{"formula": "Ta_Zn-doped Zn₂SnO₄ (P₄₁₂₂) at 6.25% site fraction, 1.5×10²¹ Ta/cm³", "case": "periodic array of neutral dopants, site beside 6 O, at the undoped r2SCAN lattice, site symmetry 1, no spin-orbit coupling", "xc": "LAK on r2SCAN geometries", "remark": "not checked against measurements; its carriers are neither clearly free nor bound", "average energy above E_V of the second-lowest majority-spin Ta d-derived level in the CB [eV]": 5.21, "second-lowest majority-spin Ta d resonant band minimum in the conduction band relative to the VBM [eV]": 4.95, "upper edge of the second-lowest majority-spin Ta d resonance in the conduction band relative to the VBM [eV]": 5.78, "fractional occupancy of the second-lowest Ta d-derived level in the conduction band, majority spin [%]": 0.0, "share on Ta of the second-lowest majority-spin Ta d level in the conduction band [%]": 50}